First-principles data

Calculations on H2 adsorbed on the bare (110) facet of Mo (intact molecule, surface coverage 0.89 nm^-2) with r2SCAN+rVV10 (remark: at best metastable, as a reacted form is lower in r2SCAN+rVV10) yield a shortest bond from adsorbate H to surface Mo of 1.88 Å and a largest change in H-H bond length on adsorption of 0.128 Å.